3R-NbS2 (pressure: 4 GPa) was studied in rev-vdW-DF2, where its D(E) averaged from about 0.2 eV below to about 0.2 eV above E_F equals 0.889 states/eV per atom and its average electron speed at the Fermi level equals 2.508 10⁵ m/s. BaLa4Y4 [I4/mmm] was studied in vdW-DF-cx, where its D(E) averaged from about 0.2 eV below to about 0.2 eV above E_F equals 1.455 states/eV per atom. Within r2SCAN, Ta3Cu4 [I4/mmm] is found to have a D(E) averaged from about 0.2 eV below to about 0.2 eV above E_F of 0.686 states/eV per atom. VTe3 [Cmcm] (pressure: 1 GPa) was studied in r2SCAN+D3(BJ), where its D(E) averaged from about 0.2 eV below to about 0.2 eV above E_F equals 0.445 states/eV per atom. Within vdW-DF-C09, TaMoNiAl [F-43m] is found to have a D(E) averaged from about 0.2 eV below to about 0.2 eV above E_F of 0.480 states/eV per atom, an average electron speed at the Fermi level of 2.388 10⁵ m/s, a Hill shear modulus of 77.48 GPa, a VRH Young's modulus of 207.0 GPa, a C11 of 301.6 GPa and a C12 of 164.1 GPa. Within MS-PBEl, TaSiGe [P3112] (-2.4% uniaxial strain along [0001], other dimensions held) is found to have a D(E) averaged from about 0.2 eV below to about 0.2 eV above E_F of 0.327 states/eV per atom. Within r2SCAN, NbIr2Co [Ama2] is found to have a D(E) averaged from about 0.2 eV below to about 0.2 eV above E_F of 0.547 states/eV per atom, a Hill shear modulus of 164.3 GPa, a VRH Young's modulus of 418.4 GPa, a Poisson's ratio (Voigt–Reuss–Hill average) of 0.273, a longitudinal wave speed c_L in a polycrystal of 5.745 km s⁻¹ and a transverse elastic wave velocity in the polycrystal of 3.209 km s⁻¹. In2GeTe4 [I-4m2] (lattice fixed to that of Bi2GeTe4) was studied in PBEsol, where its D(E) averaged from about 0.2 eV below to about 0.2 eV above E_F equals 0.615 states/eV per atom. PtAgRu6 [P2/m] (lattice fixed to that of CoAgRu6) was studied in AM05, where its D(E) averaged from about 0.2 eV below to about 0.2 eV above E_F equals 0.881 states/eV per atom. Within r2SCAN, Fe2CoGe [F-43m] ((110) in-plane biaxial strain of +2%) is found to have a D(E) averaged from about 0.2 eV below to about 0.2 eV above E_F of 0.730 states/eV per atom, an average electron speed at the Fermi level of 3.497 10⁵ m/s, a spin polarisation in the vicinity of the Fermi level of -45.50 %, a largest on-site spin moment of 2.841 Bohr magnetons, a strain energy E_s of 10.32 meV per atom and an average in-plane stress (σ_xx + σ_yy)/2 (tensile > 0) of 6.503 GPa. Within PBEsol, AgInSb [R3m] (remark: doubtful: it relaxed to a cell whose proportions differ from the given one's by over 8%) is found to have a D(E) averaged from about 0.2 eV below to about 0.2 eV above E_F of 0.415 states/eV per atom and an average electron speed at the Fermi level of 10.42 10⁵ m/s. Within PBEsol, UNiP2 [P4/nmm] ((001) in-plane biaxial strain of +1.5%) is found to have a D(E) averaged from about 0.2 eV below to about 0.2 eV above E_F of 1.245 states/eV per atom, a spin polarisation in the vicinity of the Fermi level of 64.12 %, a largest on-site spin moment of 0.987 Bohr magnetons, a strain energy E_s of 4.324 meV per atom and an average in-plane stress (σ_xx + σ_yy)/2 (tensile > 0) of 3.046 GPa.